compound	space group	theory	one-shot GW bandgap before subtracting the exciton binding energy [eV]
Y3IrO6	R-3	G0W0@r2SCAN, before the exciton	4.05
MgZn2Se3	Cc	G0W0@r2SCAN, before the exciton	3.20
BaBe(PO4)F	Cc	G0W0@r2SCAN, before the exciton	9.67
Mo2Te3Se	P3m1	G0W0@r2SCAN, before the exciton	0.94
NaLuS2	R-3m	G0W0@r2SCAN, before the exciton	4.01
BeO (beryllia)	F-43m	G0W0@r2SCAN, before the exciton	10.19
Zn8SbO5(BO3)2(OH)3	C2	G0W0@r2SCAN, before the exciton	2.43
Zn3Al2SeS5	R3	G0W0@r2SCAN, before the exciton	3.96
Mg2O(SO4)	C2/m	G0W0@r2SCAN, before the exciton	8.32
Cd3BeTe4	P-43m	G0W0@r2SCAN, before the exciton	2.38
Ba2MgCl6	P21/c	G0W0@r2SCAN, before the exciton	8.54
alacranite (As8S9)	P2/c	G0W0@r2SCAN, before the exciton	2.84